Calculated properties

Formula  Space group  Functional  Result
BaScO6I  No. 149  DFT (r2SCAN)  volume 16 Å³ per atom
AgVS2  No. 160  DFT-PBEsol  formation energy -0.6 eV per atom
InBiS  No. 12  r2SCAN+D3(BJ)  lattice constant a 12.47 Å; lattice constant b 4.082 Å; lattice constant c 7.848 Å; density 6.543 g/cm³; mean distance to the nearest neighbour 2.663 Å; β of the conventional cell 115.2 °
AuInS2  No. 84  r2SCANh  calculated band gap 3.7 eV